{"formula": "AuAlTe2", "sg": "Ibam", "xc": "an optimally tuned hybrid (PBE-based, with a spin-orbit correction)", "theoretical energy difference ΔEg between the smallest direct and fundamental band gaps using the optimally tuned (OT) hybrid [eV]": 0.00}
{"formula": "orthorhombic Ba2SiO4", "xc": "an optimally tuned hybrid (PBE-based, with a spin-orbit correction)", "theoretical energy difference ΔEg between the smallest direct and fundamental band gaps using the optimally tuned (OT) hybrid [eV]": 0.00}
{"formula": "WOCl3", "sg": "#113", "xc": "an optimally tuned hybrid (PBE-based, with a spin-orbit correction)", "theoretical energy difference ΔEg between the smallest direct and fundamental band gaps using the optimally tuned (OT) hybrid [eV]": 0.00}
{"formula": "Ba2AsI", "sg": "R-3m", "xc": "an optimally tuned hybrid (PBE-based, with a spin-orbit correction)", "theoretical energy difference ΔEg between the smallest direct and fundamental band gaps using the optimally tuned (OT) hybrid [eV]": 0.00}